Calculated properties

| formula | space group | case | method | theoretical bandgap energy [eV] | experimental value |
|---|---|---|---|---|---|
| GeS2 | P2_1/c, monoclinic | on the lattice of SiS2 | HSE06+D3(BJ) | 3.1 | unstrained GeS2 (phase not stated): band gap 3.4 eV |
| KGaSnSeS3 | P1, triclinic | on the lattice of KGaGeSeS3 | HSEsol | 3.0 | - |
| CaIn2SnO6 | R3, rhombohedral | - | HISS | 4.5 | - |
| Sc2VPd3 | P2/m | - | DFT-r2SCAN | 0.0 | - |